First-principles data

r2SCAN gives Fe<sub>3</sub>Al<sub>2</sub>B<sub>2</sub> (No. 65) a bulk modulus of 174 GPa.
r2SCAN+rVV10 predicts that PtHf<sub>2</sub>S<sub>5</sub> (No. 1) has a volume of 21 Å³ per atom.
r2SCAN predicts that BaAu3GaS4 (Pc) has a net moment of 0.0 μB per atom.
r2SCAN gives the (101) surface plane of Sc<sub>2</sub>RhIr<sub>11</sub>Sn<sub>2</sub>B<sub>2</sub> (No. 123) a surface energy of 2.4 J/m².
r2SCAN predicts that In<sub>3</sub>Al<sub>2</sub>N<sub>5</sub> (No. 143) has a density of 5.75 g/cm³, an energy above competing phases of 75 meV/atom, a cohesive energy of 4.47 eV/atom and a states at Fermi level of 0.01 per eV per atom.
r2SCAN+rVV10 gives CoScVS<sub>4</sub> (No. 122) a density of 3.61 g/cm³, an energy above competing phases of 49 meV/atom and a cohesive energy of 5.12 eV/atom.
r2SCAN+U+rVV10 gives CrWF7 (C2221) an energy of formation of -2.8 eV per atom.
HSE06 gives MnFeF5 (C2/c) a computed band gap of 2.9 eV.
r2SCAN+rVV10 predicts that CaC2As2 (P-1) has an energy of formation of -0.5 eV per atom.
r2SCAN+rVV10 gives Zn3TeSe2 (Imm2) an energy of formation of -0.7 eV per atom.
r2SCAN+U gives InTiF<sub>6</sub> (No. 2) a computed band gap of 1.8 eV.
r2SCAN+rVV10 predicts that the (101) surface plane of ZnGeSb<sub>2</sub> (No. 51) has a work function of 4.8 eV.
PBEsol+DMFT at 600 K with a fixed double counting, paramagnetic gives TiMo<sub>4</sub>Co<sub>3</sub> (No. 166) (double counting: fixed, kelvin: 600) a paramagnet's gap by DMFT of 0.0 eV, a mass enhancement by DMFT of 2.60, an electronic heat capacity coefficient γ by DMFT, per formula unit of 111.7 mJ/(mol K²), a paramagnet's largest lasting local moment along one axis by DMFT of 1.00 μB and a largest instantaneous local moment along one axis by DMFT of 1.80 μB.
r2SCAN gives Nb<sub>3</sub>V<sub>2</sub>Ge (No. 227) a density of 7.78 g/cm³, an energy above competing phases of 121 meV/atom, a cohesive energy of 5.59 eV/atom and a states at Fermi level of 0.94 per eV per atom.
r2SCAN gives KCo<sub>2</sub>N<sub>2</sub> (No. 140) a density of 3.64 g/cm³, an energy above competing phases of 95 meV/atom, a cohesive energy of 4.01 eV/atom and a states at Fermi level of 0.14 per eV per atom.
r2SCAN predicts that TiIn (P4/mmm) has a density of 6.98 g/cm³, a cohesive energy of 3.80 eV/atom and a states at Fermi level of 0.376 per eV per atom.
r2SCAN gives Ge<sub>2</sub>C (No. 21) a net moment of 0.0 μB per atom.
r2SCAN predicts that HfMo2Mn (P4mm) has an energy of formation of 0.0 eV per atom.
r2SCAN+rVV10 gives RhSbTeO<sub>6</sub> (No. 2) a computed least direct gap of 1.17 eV.
r2SCAN predicts that ScTa<sub>6</sub>Ge (No. 129) (remark: the magnetic order is undecided) has a net moment of 0.0 μB per atom.
r2SCAN predicts that InGa<sub>2</sub>AlO<sub>6</sub> (No. 14) has a density of 5.66 g/cm³, an energy above competing phases of 17 meV/atom and a cohesive energy of 5.19 eV/atom.
r2SCAN gives BiGeSbO<sub>6</sub> (No. 149) an energy of formation of -1.6 eV per atom.
r2SCAN+rVV10 predicts that BaAgBi (P63/mmc) has a density of 7.69 g/cm³, an energy above competing phases of -53 meV/atom, a cohesive energy of 3.44 eV/atom and a states at Fermi level of 0.00 per eV per atom.
r2SCAN+U gives V<sub>2</sub>Si<sub>2</sub>O<sub>7</sub> (No. 2) an energy of formation of -2.8 eV per atom.